{"formula": "H-terminated Si(110) (one H per surface Si atom)", "case": "etch step (*Si)(*SiH)2SiH + H2O(g) → (*Si)(*SiH)2Si(OH) + H2(g) (H2O replacing H), supercell cross-section 1.25 nm²", "xc": "HSE06-D3(BJ)//r2SCAN+rVV10", "remark": "its k-points omit Γ, so the gap may be too wide", "position of the slab's lowest empty electronic level after the step and loss of any gaseous product (vacuum level set to zero) [eV]": -3.12}